First-principles data

With r2SCAN+rVV10, we obtain for tetragonal Lu2SbPO8 in P-42m, #111 a V/N of 11 Å³/atom. Calculations on the (100) surface of Ga5Al7 in C2/m (19.7 Å film) with r²SCAN yield a mean NN distance of 2.806 angstrom, an extent of the slab's atomic coordinates along the surface normal of 17.98 angstrom and a minimum distance between any two atoms of 2.774 angstrom. With r²SCAN, we obtain for a neutral Hg vacancy in tetragonal ordered Hg0.2Zn0.8S in I-4, #82 (40-atom cell, μ_i = μ_i(pure element)) a formation energy of 3.2 eV. With HSE06+D3(BJ), we obtain for a freestanding sheet of h-W2N3 (3 layers thick) a work function Φ of 7.4 eV. With r²SCAN, we obtain for neutral N at an interstitial site in cubic V6GeSb in Pm-3, #200 (32-atom cell, μ_i = μ_i(pure element)) a formation energy of -0.2 eV. Calculations on a neutral Br vacancy (site 1 of 3) in rhombohedral PbGe2Br6 in R-3m, #166 (36-atom cell, μ_i = μ_i(pure element)) with rVV10 yield a formation energy of 2.9 eV. With r²SCAN, we obtain for a neutral F vacancy in tetragonal Ba2Fe2OSe2F2 in I4/mmm, #139 (36-atom cell, μ_i = μ_i(pure element)) a formation energy of 5.4 eV. With DD-RSH-CAM, we obtain for a neutral S-on-Sn antisite defect in tetragonal CaAg2SnS4 in I-42m, #121 (cell size N_atoms = 32) a theoretical max. energy gap near E_F of 1.672 eV and a theoretical gap between the highest occupied and lowest unoccupied levels of 1.672 eV. Calculations on the (101) surface of Ca3W2N6 in I4/mmm (11.4 Å film) with r²SCAN yield a mean NN distance of 2.019 angstrom, an extent of the slab's atomic coordinates along the surface normal of 11.41 angstrom and a minimum distance between any two atoms of 1.790 angstrom. With PET-OMat-S (machine-learned potential), we obtain for a Ga-on-Cd substitution (site 1 of 2) in monoclinic Mg2CdZnO4 in Pm, #6 (sublattice concentration 1/4) a ΔE_sub of -1.3 eV. With r²SCAN, we obtain for a cubic Mn3Rh(111) slab in Pm-3m, #221 (t_film = 6.2 Å) a mean density of states in a window of roughly ±0.2 eV centred on E_F of 1.079 states/eV per atom, a spin polarization around the Fermi energy of -9.33 % and a largest on-site spin moment of 3.514 μ_B. With SG4, we obtain for La substituting for Ba in BaAg6P2 in P4/mmm (1 in 4) a mean density of states in a window of roughly ±0.4 eV centred on E_F of 0.327 states/eV per atom. With PET-MAD-S 1.6 (machine-learned potential), we obtain for Zr4Rh4SbAs3 in P-43m a V/N of 19 Å³/atom. With GGA-PBEsol, we obtain for tetragonal Ti3GaN in P4/mbm, #127 a lowest zone-center optical phonon frequency (negative if imaginary) of 86.24 cm⁻¹. With HSE, we obtain for orthorhombic ScInTe3 in Cmc21, #36 a theoretical band gap of 1.2 eV. With MS-B86bl, we obtain for a neutral Rh vacancy (5-fold site) in tetragonal La2Rh3ZnP4 in P-4m2, #115 (cell size N_atoms = 30) a mean density of states in a window of roughly ±0.4 eV centred on E_F of 0.347 states/eV per atom. With r²SCAN, we obtain for the (100) surface of FePdP in P4/nmm (7.2 Å film) a work function Φ of 5.0 eV. Calculations on a neutral Si vacancy (site 1 of 2) in trigonal MgRh2Zn3Si2 in P3m1, #156 (32-atom cell, μ_i = μ_i(pure element)) with HSE (remark: doubtful: it includes the strain energy of another functional's geometry) yield a formation energy of 2.3 eV. Calculations on cubic WPd12 in Im-3, #204 with HSEsol yield a mean density of states in a window of roughly ±0.4 eV centred on E_F of 0.710 states/eV per atom. Calculations on a Cd-on-Hg substitution in orthorhombic ordered Hg0.25Zn0.75Se in Pmn21, #31 (sublattice concentration 1/4) with HSEsol yield a theoretical max. energy gap near E_F of 1.627 eV and a theoretical gap between the highest occupied and lowest unoccupied levels of 1.627 eV. With GGA-PBEsol, we obtain for a Mg-on-vanadium substitution in hexagonal V2CS in P63/mmc, #194 (sublattice concentration 1/16) a ΔE_sub of 1.3 eV. With HSE, we obtain for a P-on-Te substitution in triclinic Ag2Te2Se in P-1, #2 (sublattice concentration 1/14) a mean density of states in a window of roughly ±0.4 eV centred on E_F of 0.414 states/eV per atom. Calculations on a Se-on-Bi substitution in tetragonal MgAgBi in P4/nmm, #129 (sublattice concentration 1/8) with SevenNet-l3i5 (machine-learned potential) yield a ΔE_sub of -1.3 eV. Calculations on orthorhombic Sr3Zn11 in Immm, #71 with rev-vdW-DF2 (remark: doubtful: it includes the strain energy of another functional's geometry) yield an E_form of -0.2 eV atom⁻¹. Calculations on a tetragonal CeRu2P2(100) slab in I4/mmm, #139 (t_film = 4.0 Å) with HSE yield a work function Φ of 4.2 eV. With GGA-PBEsol, we obtain for a Si-on-C substitution in tetragonal MgScZr2C in P4/mmm, #123 (sublattice concentration 1/6) a mean density of states in a window of roughly ±0.4 eV centred on E_F of 0.796 states/eV per atom. Calculations on monoclinic ZrNbSn2Te2Se6 in Pm, #6 with rev-vdW-DF2 yield a V/N of 28 Å³/atom. With GGA-PBEsol, we obtain for a trigonal InBP2(11-20) slab in P3m1, #156 (t_film = 7.2 Å) an EA of 4.2 eV. With GGA-PBEsol, we obtain for an orthorhombic Ta11W(010) slab in Cmmm, #65 (t_film = 20.8 Å) a surface energy of 2.6 J m-2. With r²SCAN, we obtain for Ti4AgAu5 in Cmmm (remark: doubtful: the cell and its end members may not have kept one structure) a formation energy referenced to the I4/mmm phases of Ti2Au3 and Ti2Ag3 of 18.38 meV per atom. With GGA-PBEsol, we obtain for an Al-on-Ga substitution in orthorhombic Au2GaSn2 in Cmc21, #36 (sublattice concentration 1/6) a ΔE_sub of -0.2 eV. With r²SCAN, we obtain for a Ge-on-Ga substitution (next to 5 Ga) in tetragonal CePdGa6 in P4/mmm, #123 (sublattice concentration 1/24) a mean density of states in a window of roughly ±0.4 eV centred on E_F of 0.617 states/eV per atom, a spin polarization around the Fermi energy of 49.75 % and a largest on-site spin moment of 0.965 μ_B.